HSE06 predicts that As replacing Si neighboring N replacing O in quartz (SiO2) (space group P3221, No. 154) (charge +1, spin 1/2, about C1 symmetry, nucleus: O with 2 Si at 1.60 to 1.63 Å, 2.76 Å from the atom with the most spin) has an isotropic ¹⁷O hyperfine coupling a of -0.37 MHz, an axial ¹⁷O hyperfine coupling b (A∥ = a + 2b) of -2.14 MHz, a quadrupole coupling eQVzz/h of ¹⁷O of -5.21 MHz, a field-gradient asymmetry η of 0.20, a net spin on the atom (in its Voronoi cell) of 0.010 electrons and a net p spin on the atom (in its PAW sphere) of 0.009 electrons.